AgPb(SeO3)2 (space group No. 15) by r²SCAN => distance between the nearest selenium and oxygen atoms 1.68 Å, distance between the nearest silver and oxygen atoms 2.14 Å, distance between the nearest lead and oxygen atoms 2.58 Å
Hf2MnCo6 (space group No. 69) by r²SCAN => closest Co–Co contact distance 2.28 Å, distance between the nearest manganese and cobalt atoms 2.43 Å, distance between the nearest hafnium and cobalt atoms 2.69 Å
ZrNi15Ge4 (space group No. 123) by r²SCAN => distance between the nearest nickel and germanium atoms 2.49 Å, closest Ni–Ni contact distance 2.49 Å, distance between the nearest zirconium and nickel atoms 2.53 Å
Ca2Co5C4 (space group No. 69) by r²SCAN => distance between the nearest cobalt and carbon atoms 1.93 Å, distance between the nearest calcium and carbon atoms 2.64 Å
Ti4Pd3Cu4 (space group No. 71) by r²SCAN => closest Cu–Cu contact distance 2.59 Å, distance between the nearest titanium and copper atoms 2.59 Å, distance between the nearest palladium and copper atoms 2.68 Å, distance between the nearest titanium and palladium atoms 2.68 Å
ordered Hf0.5Ti1.5Ni (space group No. 63) by r²SCAN => closest Ni–Ni contact distance 2.49 Å, distance between the nearest titanium and nickel atoms 2.55 Å, distance between the nearest hafnium and nickel atoms 2.75 Å
K3Ba2NpSe6 (space group No. 12) by r2SCAN+rVV10 => distance between the nearest neptunium and selenium atoms 2.77 Å, distance between the nearest barium and selenium atoms 3.24 Å, distance between the nearest potassium and selenium atoms 3.24 Å
Rb4CuCd3F12 (space group No. 139) by r2SCAN+U => distance between the nearest copper and fluorine atoms 1.94 Å, distance between the nearest cadmium and fluorine atoms 2.15 Å, distance between the nearest rubidium and fluorine atoms 3.06 Å
Sb16Se3 (space group R-3m) by r2SCAN+rVV10 => distance between the nearest antimony and selenium atoms 2.85 Å, closest Sb–Sb contact distance 2.90 Å
strontium stannate (space group No. 15) by r²SCAN => distance between the nearest tin and oxygen atoms 1.98 Å, distance between the nearest strontium and oxygen atoms 2.40 Å
MnAsS4 (space group No. 12) by r2SCAN+rVV10 => distance between the nearest manganese and sulfur atoms 2.31 Å, distance between the nearest arsenic and sulfur atoms 2.41 Å
K6NaF8 (space group No. 162) by r²SCAN => distance between the nearest sodium and fluorine atoms 2.37 Å, distance between the nearest potassium and fluorine atoms 2.58 Å
CaNbF6 (space group No. 5) by r²SCAN => distance between the nearest niobium and fluorine atoms 1.98 Å, distance between the nearest calcium and fluorine atoms 2.26 Å
AuZn3 (space group No. 59) by r²SCAN => closest Zn–Zn contact distance 2.72 Å, distance between the nearest gold and zinc atoms 2.73 Å
CuCr2O5 (space group C2/c) by r2SCAN+U => distance between the nearest copper and oxygen atoms 1.78 Å, distance between the nearest chromium and oxygen atoms 1.81 Å
Y2NbRh5Zn2 (space group P4/mbm) by r²SCAN => distance between the nearest rhodium and zinc atoms 2.46 Å, distance between the nearest niobium and rhodium atoms 2.69 Å, distance between the nearest yttrium and zinc atoms 2.81 Å
V2Pd9Sn (space group No. 123) by r²SCAN => distance between the nearest vanadium and palladium atoms 2.72 Å, closest Pd–Pd contact distance 2.74 Å, distance between the nearest palladium and tin atoms 2.77 Å
Sr3AgAu2 (space group No. 65) by r²SCAN => distance between the nearest strontium and gold atoms 3.26 Å, distance between the nearest strontium and silver atoms 3.32 Å
FrAm2Ta3O10 (space group No. 123) by r²SCAN => distance between the nearest tantalum and oxygen atoms 1.77 Å, distance between the nearest americium and oxygen atoms 2.59 Å, distance between the nearest francium and oxygen atoms 3.26 Å
NdPd2Ge (space group No. 62) by r²SCAN => distance between the nearest palladium and germanium atoms 2.55 Å, distance between the nearest neodymium and palladium atoms 3.05 Å
CsKFe2Cl8 (space group No. 12) by r2SCAN+U+rVV10 => distance between the nearest iron and chlorine atoms 2.20 Å, distance between the nearest potassium and chlorine atoms 3.16 Å, distance between the nearest cesium and chlorine atoms 3.46 Å
PtIn4 (space group I4/mmm) by r²SCAN => distance between the nearest platinum and indium atoms 2.76 Å
Pd2GaTe3 (space group No. 164) by r2SCAN+rVV10 => distance between the nearest palladium and tellurium atoms 2.64 Å, distance between the nearest palladium and gallium atoms 2.68 Å
YbC6 (space group No. 194) by r²SCAN => closest C–C contact distance 1.44 Å, distance between the nearest ytterbium and carbon atoms 2.63 Å
RbIn4 (space group No. 139) by r²SCAN => closest In–In contact distance 2.90 Å, distance between the nearest rubidium and indium atoms 3.78 Å
CePu3P4 (space group Cmmm) by r²SCAN => distance between the nearest plutonium and phosphorus atoms 2.86 Å, distance between the nearest cerium and phosphorus atoms 2.90 Å
La3AuGeS7 (space group No. 173) by r²SCAN => distance between the nearest germanium and sulfur atoms 2.19 Å, distance between the nearest gold and sulfur atoms 2.43 Å, distance between the nearest lanthanum and sulfur atoms 2.93 Å
C13H11NSSe (space group P-1) by r2SCAN+rVV10 => distance between the nearest carbon and hydrogen atoms 1.08 Å, closest C–C contact distance 1.21 Å, distance between the nearest carbon and nitrogen atoms 1.31 Å, distance between the nearest carbon and sulfur atoms 1.75 Å, distance between the nearest carbon and selenium atoms 1.92 Å
TlNi2S2 (space group No. 139) by r²SCAN => distance between the nearest nickel and sulfur atoms 2.27 Å, distance between the nearest thallium and sulfur atoms 3.32 Å
Ta2VW5 (space group No. 139) by r²SCAN => distance between the nearest tantalum and tungsten atoms 2.75 Å, distance between the nearest vanadium and tungsten atoms 2.75 Å, closest W–W contact distance 2.75 Å
Sc3Pd2Al4 (space group C2/m) by r²SCAN => distance between the nearest palladium and aluminum atoms 2.52 Å, distance between the nearest scandium and palladium atoms 2.85 Å, distance between the nearest scandium and aluminum atoms 2.86 Å
K2Cu3CdF12 (space group No. 166) by r²SCAN => distance between the nearest copper and fluorine atoms 1.88 Å, distance between the nearest cadmium and fluorine atoms 2.26 Å, distance between the nearest potassium and fluorine atoms 2.75 Å